Simulation summary

revPBE run on Co-Ni-W compound CoNi3W8 (Pm-3m) finished: net magnetic moment μ = 0.20 μB/atom
DFT (PBEsol) run on Fe-Co-Pt compound Fe3Co2Pt (P4/mmm), -0.75% biaxial strain in the (001) plane finished: lattice constant a = 3.740 Å, cell length c = 10.08 Å, ρ_calc = 11.32 g/cm³, average nearest-neighbor distance ⟨dNN⟩ = 2.485 Å, shortest Co–X distance (X in the first shell) = 2.415 Å, longest Co bond length in the first coordination shell = 2.645 Å
DFT (r2SCAN) run on 1T-PtSe2 (P-3m1), -4.5% biaxial strain in the (0001) plane finished: density of states within about 0.2 eV of the Fermi energy = 0.158 states/eV per atom
DFT (PBEsol) run on AlB2-type ZrB2 (P6/mmm), +3.6% uniaxial strain along [11-20] (remark: without LO-TO splitting) finished: maximum zone-center phonon frequency (no LO-TO splitting) = 776 cm^-1